First-principles data

Rb2FeSe2O6 (R-3m) / MACE-MPA-0 (machine-learned potential) / elastic constant C44 13.25 GPa / Poisson's ratio (Hill average) 0.345 / longitudinal speed of sound in a polycrystal 4.071 km/s / transverse speed of sound in a polycrystal 1.980 km/s / elastic Debye temperature 256.8 K
MnNiSn (P63/mmc) / DFT-PBEsol / elastic constant C44 40.13 GPa / Poisson's ratio (Hill average) 0.335 / longitudinal speed of sound in a polycrystal 4.654 km/s / transverse speed of sound in a polycrystal 2.319 km/s / elastic Debye temperature 318.8 K
Cd7Se3Te4 (R3m) / MACE-MPA-0 (machine-learned potential) / elastic constant C44 10.46 GPa / Poisson's ratio (Hill average) 0.343 / longitudinal speed of sound in a polycrystal 3.134 km/s / transverse speed of sound in a polycrystal 1.530 km/s / elastic Debye temperature 158.1 K
Sr3In2O5Se (P4/mmm) / SevenNet-0 (machine-learned potential) / elastic constant C44 6.95 GPa / Poisson's ratio (Hill average) 0.401 / longitudinal speed of sound in a polycrystal 4.087 km/s / transverse speed of sound in a polycrystal 1.664 km/s / elastic Debye temperature 213.6 K
NaGaTe2 (I4/mcm) / DFT-PBEsol / elastic constant C44 11.29 GPa / Poisson's ratio (Hill average) 0.322
W2Ru5 (R-3m) / PET-OMAD-S (machine-learned potential) / elastic constant C44 114.4 GPa / Poisson's ratio (Hill average) 0.308 / longitudinal speed of sound in a polycrystal 5.807 km/s / transverse speed of sound in a polycrystal 3.060 km/s / elastic Debye temperature 421.6 K
Cd2Zn2Se3Te (P3m1) / Stillinger-Weber (force field) / elastic constant C44 23.80 GPa / Poisson's ratio (Hill average) 0.301 / longitudinal speed of sound in a polycrystal 4.134 km/s / transverse speed of sound in a polycrystal 2.206 km/s / elastic Debye temperature 246.3 K
V5Ta3 (P4/mmm) / PET-OMAD-S (machine-learned potential) / elastic constant C44 11.94 GPa / Poisson's ratio (Hill average) 0.437 / longitudinal speed of sound in a polycrystal 4.225 km/s / transverse speed of sound in a polycrystal 1.416 km/s / elastic Debye temperature 195.7 K